First-principles data

[PET-MAD-S 1.6 (machine-learned potential)] orthorhombic ZrTaSi2 in Pmn21: heat of formation = -0.74 eV/atom
[DFT-r2SCAN] monoclinic PdNiTe4 in P2/m (remark: doubtful: it includes the strain energy of another functional's geometry): heat of formation = -0.27 eV/atom
[DFT-r2SCAN] ZnPbHg2S2Te2 in P3m1, 1 + 1 superlattice: heat of formation = -0.30 eV/atom
[revPBE] Co2Pt3Ni3 in Pmmm (remark: doubtful: it includes the strain energy of another functional's geometry): heat of formation = -0.04 eV/atom
[DFT-PBEsol] hexagonal YNbN2S in P-6m2: heat of formation = -1.50 eV/atom
[PBE+D3] orthorhombic AlGaNAs in Pmm2 (remark: doubtful: it includes the strain energy of another functional's geometry): heat of formation = -0.35 eV/atom
[DFT-PBE] SnPbSSe in P3m1, 1 + 1 superlattice: heat of formation = -0.43 eV/atom
[DFT-PBE] tetragonal Mg2TlInH6 in P4/mmm, 1:1 superlattice: heat of formation = 0.10 eV/atom
[DFT (LDA)] Li3OCl in Pm-3m (remark: doubtful: it includes the strain energy of another functional's geometry): heat of formation = -2.05 eV/atom
[PW91] Sc2SeTe2, two-dimensional (2D) nanosheet (remark: doubtful: it includes the strain energy of another functional's geometry): heat of formation = -1.35 eV/atom
[DFT-PBE] GdScO3 in P-3m1, 4 + 4 superlattice: heat of formation = -3.35 eV/atom
[PBE+D3(BJ)] trigonal CdZnTe2 in P3m1 (remark: doubtful: it includes the strain energy of another functional's geometry): heat of formation = -0.33 eV/atom
[DFT (LDA)] cubic GaZnSb in F-43m (remark: doubtful: it includes the strain energy of another functional's geometry): heat of formation = 0.21 eV/atom
[r2SCAN+D3(BJ)] Ga2TeSe, two-dimensional (2D) nanosheet: heat of formation = -0.46 eV/atom
[PBE+D3(BJ)] rhombohedral BaSrCa2N2Cl2 in R3m, 1:1 superlattice (remark: doubtful: it includes the strain energy of another functional's geometry): heat of formation = -1.81 eV/atom
[DFT-PBE] trigonal Mn2Ni2SeSTe2 in P3m1, 2:2 superlattice (remark: doubtful): heat of formation = -0.21 eV/atom
[PET-OMat-S (machine-learned potential)] Zn2SeTe in P3m1: heat of formation = -0.57 eV/atom
[DFT-PBE] trigonal CdHgZn2Te4 in P3m1, 1:1 superlattice (remark: doubtful: it includes the strain energy of another functional's geometry): heat of formation = -0.36 eV/atom
[DFT-PBE] TiNbRu2Al4 in P-4m2: heat of formation = -0.44 eV/atom
[revPBE] orthorhombic NbWRe2P4 in Pmm2, 1:1 superlattice (remark: doubtful: it includes the strain energy of another functional's geometry): heat of formation = -0.40 eV/atom
[rVV10] WSeTe, two-dimensional (2D) nanosheet: heat of formation = -0.09 eV/atom
[DFT-r2SCAN] tetragonal Al3Sn in I4/mmm: heat of formation = 0.23 eV/atom
[DFT-r2SCAN] hexagonal BaPtAs in P63/mmc (remark: doubtful: it includes the strain energy of another functional's geometry): heat of formation = -1.11 eV/atom
[DFT (LDA)] trigonal CsKSn2P2 in P3m1, 2:2 superlattice (remark: doubtful: it includes the strain energy of another functional's geometry): heat of formation = -0.38 eV/atom
[PET-OMat-S+D3(BJ) (machine-learned potential)] orthorhombic CdHgZn2Se2Te2 in Pmm2, 1:1 superlattice: heat of formation = -0.38 eV/atom
[DFT-PBEsol] orthorhombic InAlAsSb in Pmm2: heat of formation = -0.18 eV/atom
[PET-OMat-S (machine-learned potential)] tetragonal LaCoNiGe2 in P4/nmm, 1:1 superlattice: heat of formation = -0.64 eV/atom
[DFT-PBEsol] monoclinic Sn2SiGe in P2/m, 1:1 superlattice (remark: doubtful: it includes the strain energy of another functional's geometry): heat of formation = 0.17 eV/atom
[SCAN] orthorhombic Pd2GeSi in Pmn21 (remark: doubtful: it includes the strain energy of another functional's geometry): heat of formation = -0.55 eV/atom
[MACE-MPA-0 (machine-learned potential)] trigonal LaYSc2O6 in P-3m1, 1:1 superlattice: heat of formation = -3.65 eV/atom
[DFT-PBEsol] double perovskite Ba2ZnMoO6 (remark: doubtful: it includes the strain energy of another functional's geometry): heat of formation = -2.42 eV/atom
[PBEsol+D3(BJ)] BiSbSe2Te, two-dimensional (2D) nanosheet: heat of formation = -0.11 eV/atom